Simulation summary

[r2SCAN] tricalcium aluminate [P1]: highest zone-centre vibrational wavenumber excluding the longitudinal-optical (LO) shift = 858 1/cm, phonon frequency ω of the strongest Raman-active mode with 120 < ω < 400 cm⁻¹ = 163 1/cm, differential Raman cross-section per unit volume of the most intense peak between 120 and 400 cm⁻¹ = 5.1 10⁻⁹ per cm and steradian, peak area of the strongest Raman mode in the 120–400 cm⁻¹ region normalized to the area of the entire spectrum = 8 %, total Raman dS/dΩ (non-LO modes, 120–400 cm⁻¹) = 35.3 10⁻⁹ per cm and steradian
[PBEsol] Sc6SbSe5 [C2/m], wavelength: 633, thickness: 10: b* = -5, chroma C* = 5, solar absorptance of a flat surface = 50 %, visible light transmittance of a film 10 nm thick = 51 %, energy width of the hyperbolic regime = 0.00 eV, absolute reflectance anisotropy between polarizations at 633 nm = 2 points
[Boltzmann equation in r2SCAN] BiInS2 [P21/m]: relative coherence contribution to the lattice thermal conductivity at 300 K (BTE, r2SCAN) = 9.41 %, mean relative phonon linewidth at 300 K (r2SCAN) = 3.8 %
[r2SCAN] Ta2NbB2 [P4/mbm], (1 1 0) face: specific surface energy = 3.45 J/m^2
[PBEsol] InTe [I4/mcm]: magnetic moment = 0.00 Bohr magnetons per atom
[r2SCAN] GdZn [Pm-3m]: heat of formation = -0.35 eV atom⁻¹
[AMSET (on HSE06's bands)] Cs2Cu2ZrSe4 [C222]: electron mobility in the photodiode = 21.0 cm²/(V s), hole mobility in the photodiode = 4.7 cm²/(V s)
[r2SCAN] ordered Mg0.8Hg0.2S [R3m]: shear modulus = 19 GPa, E = 52 GPa
[Boltzmann equation in r2SCAN] CuGaTeS [Cc]: relative coherence contribution to the lattice thermal conductivity at 300 K (BTE, r2SCAN) = 0.98 %, lattice thermal conductivity anisotropy ratio κ_max/κ_min at 300 K (BTE, r2SCAN) = 1.30, κ_lat along the lowest-conductivity axis (T = 300 K, BTE, r²SCAN) = 7.03 W m⁻¹ K⁻¹, r2SCAN BTE mode-averaged phonon linewidth normalized by frequency at 300 K = 1.90 %, lattice thermal conductivity (κxx + κyy + κzz)/3 at 300 K in r2SCAN = 8.12 W m⁻¹ K⁻¹
[r2SCANh] NaGaTe2 [I4/mcm] (remark: without LO-TO splitting): highest optical phonon frequency at Γ = 235 1/cm
[r2SCAN] CaYO2(O2) [Cm]: heat of formation = -2.59 eV atom⁻¹
[r2SCAN] Sc3Cu4Si4 [Immm], (0 1 1) face: specific surface energy = 1.76 J/m^2